{"formula": "BiCoO(PO4)", "sg": "P2_1/c, No. 14", "xc": "r2SCAN+U", "K/μ": 1.99, "speed of sound (longitudinal) [km/s]": 4.93, "vt [km/s]": 2.70, "Debye sound velocity vD [km/s]": 3.01, "T_Debye [K]": 383, "κ_min [W m-1 K-1]": 1.0}
{"formula": "Ti5VGa6", "sg": "Immm, No. 71", "xc": "r2SCAN meta-GGA", "remark": "metallic, and in good metals electrons carry most of the heat", "K/μ": 1.50, "speed of sound (longitudinal) [km/s]": 5.98, "vt [km/s]": 3.55, "Debye sound velocity vD [km/s]": 3.93, "T_Debye [K]": 473, "κ_min [W m-1 K-1]": 1.2}
{"formula": "Sn2TeSe3", "sg": "Pm", "xc": "r2SCAN+rVV10", "K/μ": 1.71, "speed of sound (longitudinal) [km/s]": 3.02, "vt [km/s]": 1.73, "Debye sound velocity vD [km/s]": 1.92, "T_Debye [K]": 189, "κ_min [W m-1 K-1]": 0.39}
{"formula": "SrPdCuGa2", "sg": "P4/nmm, No. 129", "xc": "r2SCAN meta-GGA", "remark": "metallic, and in good metals electrons carry most of the heat", "K/μ": 2.65, "speed of sound (longitudinal) [km/s]": 3.89, "vt [km/s]": 1.95, "Debye sound velocity vD [km/s]": 2.19, "T_Debye [K]": 244, "κ_min [W m-1 K-1]": 0.61}
{"formula": "LaMg2GeSi", "sg": "I4mm, No. 107", "xc": "r2SCAN meta-GGA", "remark": "metallic, and in good metals electrons carry most of the heat", "K/μ": 1.53, "speed of sound (longitudinal) [km/s]": 5.35, "vt [km/s]": 3.16, "Debye sound velocity vD [km/s]": 3.50, "T_Debye [K]": 372, "κ_min [W m-1 K-1]": 0.83}
{"formula": "Mg2CuAu9", "sg": "P4/mmm, No. 123", "xc": "r2SCAN meta-GGA", "remark": "metallic, and in good metals electrons carry most of the heat", "K/μ": 5.46, "speed of sound (longitudinal) [km/s]": 3.30, "vt [km/s]": 1.27, "Debye sound velocity vD [km/s]": 1.44, "T_Debye [K]": 167, "κ_min [W m-1 K-1]": 0.49}
{"formula": "Ba4PdAs", "sg": "P2/m", "xc": "r2SCAN+rVV10", "remark": "metallic, and in good metals electrons carry most of the heat", "K/μ": 2.46, "speed of sound (longitudinal) [km/s]": 2.28, "vt [km/s]": 1.17, "Debye sound velocity vD [km/s]": 1.31, "T_Debye [K]": 107, "κ_min [W m-1 K-1]": 0.19}
{"formula": "BaAlGeF", "sg": "P4/nmm, No. 129", "xc": "r2SCAN meta-GGA", "K/μ": 1.73, "speed of sound (longitudinal) [km/s]": 4.44, "vt [km/s]": 2.54, "Debye sound velocity vD [km/s]": 2.82, "T_Debye [K]": 299, "κ_min [W m-1 K-1]": 0.67}
{"formula": "antiperovskite Sr3SbN", "sg": "Pm-3m, No. 221", "xc": "r2SCAN+rVV10", "K/μ": 1.21, "speed of sound (longitudinal) [km/s]": 4.76, "vt [km/s]": 2.99, "Debye sound velocity vD [km/s]": 3.29, "T_Debye [K]": 324, "κ_min [W m-1 K-1]": 0.66}
{"formula": "Na4MgSi2Te6", "sg": "C2", "xc": "r2SCAN+rVV10", "K/μ": 1.59, "speed of sound (longitudinal) [km/s]": 3.40, "vt [km/s]": 1.99, "Debye sound velocity vD [km/s]": 2.21, "T_Debye [K]": 214, "κ_min [W m-1 K-1]": 0.44}
{"formula": "Sr3BiMnO6", "sg": "P21/c", "xc": "r2SCAN+U", "K/μ": 1.66, "speed of sound (longitudinal) [km/s]": 5.06, "vt [km/s]": 2.92, "Debye sound velocity vD [km/s]": 3.24, "T_Debye [K]": 389, "κ_min [W m-1 K-1]": 0.98}
{"formula": "LiTiO2", "sg": "P-1, No. 2", "xc": "r2SCAN+U", "K/μ": 1.72, "speed of sound (longitudinal) [km/s]": 7.29, "vt [km/s]": 4.18, "Debye sound velocity vD [km/s]": 4.64, "T_Debye [K]": 652, "κ_min [W m-1 K-1]": 1.9}
{"formula": "CdCl2-type CoCl2", "sg": "R-3m, No. 166", "xc": "r2SCAN+U+rVV10", "K/μ": 1.89, "speed of sound (longitudinal) [km/s]": 3.73, "vt [km/s]": 2.08, "Debye sound velocity vD [km/s]": 2.31, "T_Debye [K]": 250, "κ_min [W m-1 K-1]": 0.58}
{"formula": "YBiTe3", "sg": "R3m", "xc": "r2SCAN+rVV10", "K/μ": 1.54, "speed of sound (longitudinal) [km/s]": 2.93, "vt [km/s]": 1.73, "Debye sound velocity vD [km/s]": 1.91, "T_Debye [K]": 175, "κ_min [W m-1 K-1]": 0.33}
{"formula": "Sr2PdGa3Al4", "sg": "P-4m2, No. 115", "xc": "r2SCAN meta-GGA", "remark": "metallic, and in good metals electrons carry most of the heat", "K/μ": 2.05, "speed of sound (longitudinal) [km/s]": 4.77, "vt [km/s]": 2.59, "Debye sound velocity vD [km/s]": 2.89, "T_Debye [K]": 313, "κ_min [W m-1 K-1]": 0.73}
{"formula": "Sc2Pd3Zn4", "sg": "C2/m, No. 12", "xc": "r2SCAN meta-GGA", "remark": "metallic, and in good metals electrons carry most of the heat", "K/μ": 2.94, "speed of sound (longitudinal) [km/s]": 4.68, "vt [km/s]": 2.26, "Debye sound velocity vD [km/s]": 2.54, "T_Debye [K]": 303, "κ_min [W m-1 K-1]": 0.82}
{"formula": "CuC3N3H4Br", "sg": "P-1, No. 2", "xc": "r2SCAN+rVV10", "K/μ": 2.80, "speed of sound (longitudinal) [km/s]": 3.72, "vt [km/s]": 1.83, "Debye sound velocity vD [km/s]": 2.05, "T_Debye [K]": 269, "κ_min [W m-1 K-1]": 0.79}
{"formula": "ordered GeSe0.875S0.125", "sg": "P-1, No. 2", "xc": "r2SCAN+rVV10", "K/μ": 1.42, "speed of sound (longitudinal) [km/s]": 3.30, "vt [km/s]": 1.99, "Debye sound velocity vD [km/s]": 2.20, "T_Debye [K]": 229, "κ_min [W m-1 K-1]": 0.50}
{"formula": "YMg2Pd4Al", "sg": "R-3m, No. 166", "xc": "r2SCAN meta-GGA", "remark": "metallic, and in good metals electrons carry most of the heat", "K/μ": 3.27, "speed of sound (longitudinal) [km/s]": 4.52, "vt [km/s]": 2.10, "Debye sound velocity vD [km/s]": 2.37, "T_Debye [K]": 275, "κ_min [W m-1 K-1]": 0.74}
{"formula": "Tb5Mg24", "sg": "I-43m, No. 217", "xc": "r2SCAN meta-GGA", "remark": "metallic, and in good metals electrons carry most of the heat", "K/μ": 1.75, "speed of sound (longitudinal) [km/s]": 4.76, "vt [km/s]": 2.71, "Debye sound velocity vD [km/s]": 3.01, "T_Debye [K]": 309, "κ_min [W m-1 K-1]": 0.67}
{"formula": "C7H5NO5Sr", "sg": "P-1, No. 2", "xc": "r2SCAN+rVV10", "K/μ": 2.49, "speed of sound (longitudinal) [km/s]": 4.99, "vt [km/s]": 2.55, "Debye sound velocity vD [km/s]": 2.86, "T_Debye [K]": 397, "κ_min [W m-1 K-1]": 1.2}
{"formula": "MgB2S4O16", "sg": "C2/c, No. 15", "xc": "r2SCAN meta-GGA", "K/μ": 1.31, "speed of sound (longitudinal) [km/s]": 5.20, "vt [km/s]": 3.19, "Debye sound velocity vD [km/s]": 3.53, "T_Debye [K]": 461, "κ_min [W m-1 K-1]": 1.2}
{"formula": "ZnTiNb2O8", "sg": "P2, No. 3", "xc": "r2SCAN meta-GGA", "K/μ": 2.76, "speed of sound (longitudinal) [km/s]": 6.96, "vt [km/s]": 3.44, "Debye sound velocity vD [km/s]": 3.86, "T_Debye [K]": 516, "κ_min [W m-1 K-1]": 1.6}
{"formula": "SnGeAsP", "sg": "P3m1, No. 156", "xc": "r2SCAN+rVV10", "K/μ": 1.41, "speed of sound (longitudinal) [km/s]": 4.16, "vt [km/s]": 2.51, "Debye sound velocity vD [km/s]": 2.77, "T_Debye [K]": 287, "κ_min [W m-1 K-1]": 0.62}